We ran PBEsol on the neutral O vacancy (next to 1 Mo and 1 Re) in cubic Re3MoO12 [Im-3m] (32-atom supercell, elemental reference states) (remark: doubtful: it includes the strain energy of another functional's geometry) and found that its defect formation enthalpy ΔHf is 4.0 eV.

We ran r2SCAN on a neutral Ga vacancy (4-fold site) in K2Ga3 [I4/mmm] (30-atom cell, K-rich) and found that its defect formation enthalpy ΔHf is 1.1 eV.

We ran rev-vdW-DF2 on a neutral N vacancy (site 7 of 8) in In4GaSc3N8 [P3m1] (48-atom cell, from the pure elements) (remark: doubtful: it includes the strain energy of another functional's geometry) and found that its defect formation enthalpy ΔHf is 4.5 eV.

When a neutral Si vacancy in PbGeCSi [R3m] (28-atom cell, from the pure elements) is calculated with PBE, the defect formation enthalpy ΔHf is 0.9 eV.

We ran PET-OMat-S (machine-learned potential) on a neutral Ge interstitial in Ge3Si3N8 [P31c] (28-atom cell, from the pure elements) and found that its defect formation enthalpy ΔHf is 4.4 eV.

When the neutral P vacancy (site 6 of 6) in trigonal ordered In0.5Ga0.5P [P3m1] (36-atom supercell, elemental reference states) is calculated with PBE (remark: doubtful), the defect formation enthalpy ΔHf is 2.1 eV.

When the neutral As vacancy in orthorhombic In2AlP2As [Imm2] (30-atom supercell, elemental reference states) is calculated with r2SCAN, the defect formation enthalpy ΔHf is 3.9 eV.

When a neutral C vacancy (next to 6 Ta) in Ta2NbC3 [P-3m1] (24-atom cell, from the pure elements) is calculated with r2SCAN, the defect formation enthalpy ΔHf is 0.8 eV.

When neutral Se on the Te site in trigonal Mg3Se2Te [P-3m1] (54-atom supercell, elemental reference states) is calculated with PET-OMAD-S+D3(BJ) (machine-learned potential), the defect formation enthalpy ΔHf is -0.9 eV.

We ran PET-OMat-S (machine-learned potential) on neutral Fe on the Cu site (10-fold site) in tetragonal CuFeSe2 (copper iron diselenide) [P-42m] (32-atom supercell, elemental reference states) and found that its defect formation enthalpy ΔHf is -0.4 eV.

When the neutral Cl vacancy (site 2 of 2) in monoclinic Na3Li3Cl4I2 [P2/m] (24-atom supercell, elemental reference states) is calculated with PET-OMat-S+D3(BJ) (machine-learned potential), the defect formation enthalpy ΔHf is 4.9 eV.

We ran PET-MAD-S 1.6 (machine-learned potential) on the neutral C vacancy in tetragonal LaB5C [P4mm] (56-atom supercell, elemental reference states) and found that its defect formation enthalpy ΔHf is 0.3 eV.

We ran LDA on the neutral W vacancy in hexagonal ordered W0.5Mo0.5S2 [P-6m2] (referenced to the elemental phases, 24 atoms per supercell, biaxial ε∥ = +2% in (0001)) (remark: doubtful: it includes the strain energy of another functional's geometry) and found that its defect formation enthalpy ΔHf is 6.5 eV.

We ran PBE+D2 on the neutral Mo vacancy (site 2 of 4) in trigonal ordered MoS0.25Se1.75 [P3m1] (36-atom supercell, elemental reference states) (remark: doubtful: it includes the strain energy of another functional's geometry) and found that its defect formation enthalpy ΔHf is 5.4 eV.

When a neutral N vacancy (next to 5 Nb and 1 Ta) in HfTaNb4N6 [Pm] (24-atom cell, from the pure elements) is calculated with r²SCAN+SOC (remark: doubtful: it includes the strain energy of another functional's geometry), the defect formation enthalpy ΔHf is 3.0 eV.

We ran PET-OMat-S+D3(BJ) (machine-learned potential) on the neutral N vacancy (site 2 of 2) in β-trigermanium tetranitride [P63/m] (28-atom cell, N-rich growth conditions) and found that its defect formation enthalpy ΔHf is 2.6 eV.

When a neutral Si self-interstitial in orthorhombic Si2N2O (disilicon dinitride oxide) [Cmc21] (30-atom supercell, elemental reference states) is calculated with PBE (remark: doubtful: it includes the strain energy of another functional's geometry), the defect formation enthalpy ΔHf is 5.6 eV.

We ran PBEsol on neutral Ni on the As site in nickeline (nickel monoarsenide) (32-atom cell, As-rich growth conditions) and found that its defect formation enthalpy ΔHf is 2.0 eV.

When a neutral Sn self-interstitial in tetragonal Sc2Au2SnGe [P-4m2] (24-atom supercell, elemental reference states) is calculated with PBEsol, the defect formation enthalpy ΔHf is 1.9 eV.

When a neutral Ru vacancy in RuB2 [Pmmn] (24-atom cell, B-rich) is calculated with LAK (remark: doubtful: it includes the strain energy of another functional's geometry), the defect formation enthalpy ΔHf is 3.3 eV.

When the neutral Zn vacancy in cubic AuAgZn2 [Fm-3m] (32-atom supercell, elemental reference states) is calculated with revTPSS (remark: doubtful: it includes the strain energy of another functional's geometry), the defect formation enthalpy ΔHf is 1.0 eV.

We ran AM05 on the neutral Al vacancy in tetragonal Li2GaAlTe4 [I-4] (32-atom supercell, elemental reference states) (remark: doubtful: it includes the strain energy of another functional's geometry) and found that its defect formation enthalpy ΔHf is 3.0 eV.

When the neutral O vacancy in α-quartz germanium oxide [P3121] (27-atom cell, Ge-rich growth conditions) is calculated with MACE-MPA-0 (machine-learned potential), the defect formation enthalpy ΔHf is 1.1 eV.

We ran PBE on neutral Ge on the Ga site (6-fold site) in monoclinic GaAlGeO5 [Pc] (32-atom supercell, elemental reference states) and found that its defect formation enthalpy ΔHf is 2.3 eV.